Simulation summary

formula, symmetry, system, functional, remark, result
dissociative electron attachment to gas-phase RhHCl yielding H⁻ and RhCl, -, -, ωB97M-V//ωB97X-D3(BJ), not checked against measurements, thermochemical threshold energy at 0 K 1.70 eV
gas-phase reaction Mo(CO)5 + Si(NH2)4 → MoH(NHSi(NH2)3)(CO)5, -, second reactant: a molecular model of an amino group; surface modeled: silicon nitride, transition-state theory with Eckart tunneling on PW6B95-D3(BJ)//ωB97X-D3(BJ), "not checked against measurements; the pair has a much lower bound form, so the molecule may stay on the site instead", "log10 of the rate constant in cm³ molecule⁻¹ s⁻¹ (100 °C, high-pressure limit) -28.6; log10 of the rate constant in cm³ molecule⁻¹ s⁻¹ (200 °C, high-pressure limit) -25.7; log10 of the rate constant in cm³ molecule⁻¹ s⁻¹ (300 °C, high-pressure limit) -23.7; log10 of the rate constant in cm³ molecule⁻¹ s⁻¹ (400 °C, high-pressure limit) -22.4"
B1 magnesium monoxide, -, "Ptᵢ, growth conditions chosen to minimise the dopant's formation energy, Pt chemical potential 0 eV referenced to the element", r2SCAN with HSE06 band edges, a lower state may be missing; an unsure finite-size correction; not checked against measurements, formation energy with Fermi level at valence band top (charge +3) 4.53 eV; formation energy with Fermi level at valence band top (charge +2) 5.28 eV
an isolated pair of neutral Cu and Y atoms, -, "lowest electronic state found, head-on collision, by centre-of-mass energy", scalar-relativistic LDA, not checked against measurements, distance of closest approach (at 1 eV) 1.779 Å; distance of closest approach (at 3 eV) 1.678 Å; distance of closest approach (at 10 eV) 1.487 Å; distance of closest approach (at 30 eV) 1.273 Å; distance of closest approach (at 100 eV) 1.023 Å; distance of closest approach (at 300 eV) 0.805 Å
Rh ad-cluster of 6 atoms on Ru(0001), -, "lowest-energy structure found, unreacted with the surface", PBEsol, "the same calculation in r2SCAN+rVV10 missed its lab check; a larger cell may hold a lower, longer shape", energy to split into adsorbed clusters of 4 and 2 atoms 1.42 eV
c-elemental silicon, -, "Au_Si–Sb_Si, spin state with total moment 1 μB for defect charge +1 and 2 μB for defect charge 0", HSE06 + one-dimensional multiphonon theory, "the spin is unsure; from an extrapolated curve; such values missed their lab check badly, and real capture can be far faster", direct multiphonon capture cross-section at 300 K (hole capture at charge 0) 3.7e-15 cm²; direct multiphonon capture cross-section at 150 K (hole capture at charge 0) 1e-15 cm²; direct multiphonon capture cross-section at 450 K (hole capture at charge 0) 6.2e-15 cm²; direct multiphonon capture coefficient at 300 K (hole capture at charge 0) 5.8e-08 cm³/s; activation energy of the capture cross-section near 300 K (hole capture at charge 0) 0.04 eV
pentamolybdenum trisilicide, #140, "vacancy-mediated Mo self-diffusion jump, Mo(16k) → equivalent Mo site, jump distance 2.72 Å, fractional displacement (0.2, -0.2, 0)", LAK + a wind-force scattering model, the same calculation in r2SCAN missed its lab check; the calculated sign isn't robust; its sign is often wrong in transition metals, "electron-wind coefficient K, the wind's effective charge times the resistivity (negative if pushed along the electron flow) (current along the jump) 48 μΩ cm"
β-trisilicon tetranitride, -, Au_Si, HSE06, -, zero phonon line (hole capture at charge -3) 3.35 eV; relaxation energy (hole capture at charge -3) 1.00 eV; mean phonon energy (hole capture at charge -3) 64 meV; classical barrier to nonradiative capture (hole capture at charge -3) 1.38 eV; emission peak if radiative (hole capture at charge -3) 2.35 eV; emission width at 300 K (hole capture at charge -3) 0.65 eV
amorphous HfO2 with 6.7 OH per nm², -, "reaction Si(nBu)(OH)3 → C4H11O3Si* + H* (by O-H scission; Si(nBu)(OH)3 = butyltrihydroxysilane), 1.19 nm² cell, gas at 10 Pa", transition-state theory on r2SCAN+rVV10, this method missed its lab check on sticking probabilities; one patch of a glass that a learned potential made; other bonds change too, log10 of the prefactor of the reaction from the adsorbed state in s⁻¹ (250 °C) 12.9; log10 of the rate constant of the reaction from the adsorbed state in s⁻¹ (250 °C) 11.3
the reaction N2H4* → NH2NH* + H* on Mo(110) precovered with 7.1 NH per nm², -, 1.12 nm² cell, harmonic transition-state theory on rev-vdW-DF2, "this method missed its lab check on clean surfaces' barriers; the layer rearranges into a lower form than its reference; the layer has a lower arrangement that the search missed; the layer rearranges into a higher form than its reference, and a lower one may exist; the search may have missed a lower arrangement of the layer", "log10 of the backward rate constant in s⁻¹ (300 °C, per site at unit coverages) -1.9"
non-defect O atom near the interface of a-InGaZnO₄ with an a-Al₂O₃ overlayer, -, "0.4 Å into the amorphous Al2O3 from interface 2, total charge +1, reaction: O-H → H on another O, sought towards the channel's middle", HSE06 + transition-state theory with a kT/h prefactor, one path at one site in one model; not checked against measurements, log10 of the zero-point-corrected reverse rate per second (at 125 °C) 3.2; log10 of the zero-point-corrected reverse rate per second (at 400 °C) 7.4
SiO₂ with an amorphous structure, -, "reaction Si-O + HBr → Si-Br + H-O of one molecule with one Si-O bond, reactant geometry with the molecule by one typical bond, r(Si–O) = 1.61 Å, θ(Si–O–Si) = 158°, CN(attacked Si) = 4 O, CN(leaving O) = 2 Si", r2SCAN+rVV10, a learned potential made the glass, distance from the attacked Si to the leaving O 1.61 Å; distance from the attacked Si to the molecule's Br 6.40 Å; distance from the molecule's Br to the transferred H 1.43 Å; distance from the leaving O to the transferred H 4.29 Å
"Al₀.₇₅Sc₀.₂₅N (wurtzite), La content 16.7% of cation sites", -, "single-domain (0001) epitaxial film, +2% biaxial strain, alloy modeled by one Al₂₈Sc₁₂La₈N₄₈ SQS", LDA, not checked against measurements, elastic constant C11 209 GPa; elastic constant C12 125 GPa; elastic constant C13 117 GPa; elastic constant C33 165 GPa; elastic constant C44 74 GPa
a-In–Ga–Zn–O with cation ratio In:Ga:Zn = 2:1:2, -, "O atom (bonded to 2 In and 2 Zn; to 1 In and 2 Zn without the defect; 3.71 Å from the defect) at interstitial H (charge -1; as a hydroxyl; nearest metals Zn at 2.6 Å, In at 2.7 Å, In at 2.7 Å, In at 2.8 Å and Zn at 3.0 Å)", HSE06 on r2SCAN geometries, "such values missed their lab check; a learned potential made the glass; metals trap two of the electrons, and in HSE06 such forms are almost never as stable as charge +1; includes a lasting rearrangement of the glass", quadrupole coupling C_Q of ¹⁷O 4.17 MHz
Mo at an W site in a-WN, -, averaged over sites, RPBE on r2SCAN geometries, not checked against measurements; a learned potential made the glass; sites were chosen for an easy hop of the host's atom, binding energy to a neighbouring W vacancy (positive if they attract) -0.16 eV; barrier to hop into a neighbouring W vacancy 1.05 eV; activation energy of the vacancy hop relative to W's own (barrier difference less binding) 0.04 eV
gaseous CrCp2, -, name: bis(cyclopentadienyl)chromium, ωB97M-V without VV10//ωB97X-D3(BJ), not checked against measurements, mean static electronic polarizability 18.9 Å³
amorphous InGaZnO4 of low density (4.75 g/cm³), -, "O atom (bonded to 1 In, 1 Ga and 1 Zn at 1.83 to 2.05 Å), defect-free, quenched sample 1", r2SCAN with semicore states, such values missed their lab check; a learned potential made the glass, quadrupole coupling C_Q of ¹⁷O 4.46 MHz
OH-terminated amorphous TiO₂ (4.1 OH nm⁻²), -, "reaction Ru(cymene)(chd) → Ru(cymene)* + chd (Ru(cymene)(chd) = (1,3-cyclohexadiene)(p-cymene)ruthenium), 1.46 nm² periodic slab model", rev-vdW-DF2//r2SCAN+rVV10, r2SCAN+rVV10 missed its lab check on barriers; a higher saddle may lie on the way; a lower path may exist; a spin crossing wasn't calculated; one patch of a glass that a learned potential made; the saddle covers only part of the step, activation barrier (from the adsorbed state) 1.93 eV; transition-state energy (relative to the separated reactants) 0.80 eV
unpassivated monoclinic ZrO₂(-111) surface, -, "reaction HfCl4 → HfCl3* + Cl* (dissociative adsorption), 1.33 nm² simulation cell", rev-vdW-DF2//r2SCAN+rVV10, r2SCAN+rVV10 missed its lab check on barriers; a lower path may exist, activation barrier (from the adsorbed state) 0.77 eV; transition-state energy (relative to the separated reactants) -2.10 eV; reverse barrier 0.46 eV
H_i point defect near the interface of a-Al₂O₃ on a-InGaZn₄O₇, -, "z = 1.2 Å into a-InGaZn₄O₇ (z = 0 at interface 1), nearest bonded atoms 1 O at q = +1 and 1 In at q = -1", HISS, one site in one model; shallow levels aren't counted; its depth differs with its charge, stable charge across the gap of amorphous InGaZn4O7 1 e
elementary step CH₃CH₂OH* + * → CH₃CH₂O* + H* on Ir(111), -, -, r2SCAN+rVV10//rev-vdW-DF2, the same calculation in rev-vdW-DF2 missed its lab check, activation barrier from the adsorbed reactant 0.77 eV; energy of the transition state relative to the gas-phase reactant -0.23 eV
SiI₄* on Si-terminated PtSi(011) (setting with b < a < c), -, -, rev-vdW-DF2, "a pose with a barely broken bond is lower; some starts fell apart, so it may be short-lived", longest I-Si bond length within the adsorbate 2.50 Å
bixbyite yttrium sesquioxide, -, "vacancy-assisted diffusion of substitutional titanium on yttrium sites, path: the lowest for long-range travel, charge -2", PBEsol, a rival form or path lies close; not checked against measurements, lowest principal value of the saddle's elastic dipole less the ground state's orientation average (positive if it expands the crystal) -5.0 eV; middle principal value of the saddle's elastic dipole less the ground state's orientation average (positive if it expands the crystal) 3.6 eV; highest principal value of the saddle's elastic dipole less the ground state's orientation average (positive if it expands the crystal) 15.3 eV
Zr₂Ni₂Sn, #136, r2SCAN lattice parameters and atomic positions, LAK + Boltzmann transport with a constant relaxation time, the same calculation in r2SCAN missed its lab check on Hall coefficients for a constant mean free path; the mean Hall coefficient's sign depends on the scattering that is assumed, ordinary weak-field Hall coefficient at 295 K (negative if electron-like) (field along a) 2.10 ×10⁻¹⁰ m³/C; ordinary weak-field Hall coefficient at 295 K (negative if electron-like) (field along c) 1.14 ×10⁻¹⁰ m³/C; ordinary weak-field Hall coefficient at 295 K (negative if electron-like) (averaged over directions) 1.78 ×10⁻¹⁰ m³/C
Al(C2H5)2(CH3) adsorbed on Al-terminated Al3Ti(110), -, -, r2SCAN+rVV10//rev-vdW-DF2, "the same calculation in rev-vdW-DF2 missed its lab check; some starts fell apart, so it may be short-lived", "adsorption energy (negative if bound) -1.26 eV; formation energy (against Al(s), CH4(g) and H2(g)) 2.72 eV"
the reactant complex of the gas-phase ligand exchange TaCl5 + SiH(CH3)3 → TaHCl4 + SiCl(CH3)3, -, singlet, r2SCAN-D4//ωB97X-D3(BJ), not checked against measurements, enthalpy at 298 K relative to the separated reactants -43.7 kJ/mol
the reaction cyclo[CCHCHCHCH]* → cyclo[CCCHCHCH]* + H* on Si-terminated C49-TiSi2(021) (axes a < c < b), -, -, harmonic transition-state theory on RPBE//rev-vdW-DF2, -, "log10 of the forward rate constant in s⁻¹ (200 °C) 13.0; log10 of the forward rate constant in s⁻¹ (300 °C) 13.1; log10 of the forward rate constant in s⁻¹ (400 °C) 13.1; log10 of the backward rate constant in s⁻¹ (300 °C, per site at unit coverages) 9.5"
extra K atom in porous organosilicate dielectric (SiCOH) with 2 CH3 : 3 Si, -, Fermi level at the middle of the band gap, HSE06 on r2SCAN geometries, not checked against measurements; the glass is a bond-switching model, most stable charge state 1 e
a shorted capacitor of polar (Pca21) Hf0.5Zr0.5O2 (001) between W(110) electrodes, -, "8 cation planes thick, ordered alloy, bcc W strained to fit the film, abrupt single-domain model, polarization counted from cubic fluorite, polarized from bottom to top, with one O moved from the film's outermost layer into the electrode at the bottom interface, one per 79 Å², neutral cell, planes counted from the interface that the polarization points away from", r2SCAN+rVV10, not checked against measurements; the moved atom left the layer that it was put in, defect-induced band shift relative to the Fermi level in cation plane 7 0.03 eV; defect-induced band shift relative to the Fermi level in cation plane 8 0.01 eV
gas-phase reaction PdBr2 → PdBr + Br, -, -, PBE0-D3(BJ), not checked against measurements; a ground state's spin is unsure, bond dissociation enthalpy at 298 K 182.3 kJ/mol; reaction entropy at 298 K and 1 bar 116 J/(mol K)
AlH₂(CO)⁺ formation from gas-phase AlH₃(CO) (e⁻ + AlH₃(CO) → AlH₂(CO)⁺ + H + 2e⁻), -, -, PBE0-D3(BJ)//ωB97X-D3(BJ), not checked against measurements, thermochemical threshold energy at 0 K 10.07 eV
reaction Al(C2H5)3* → Al(C2H5)2* + C2H5* on Al-terminated θ-CuAl2(001) precovered with 2.2 dmap per nm², -, "1.83 nm² cell, dmap: 1-dimethylamino-2-propoxide", rev-vdW-DF2, "this method missed its lab check on clean surfaces' barriers; the layer rearranges into a higher form than its reference, and a lower one may exist; it binds differently on the clean surface; the clean surface's cell may differ in width", "energy of the transition state less that on the clean surface, both relative to the gas 1.01 eV"